Calculated properties

r2SCAN run on AlInO6Y2 [R3, #146] finished: mixing enthalpy with respect to R3 Y3AlO6 and R3 In3AlO6 = -28.25 meV atom⁻¹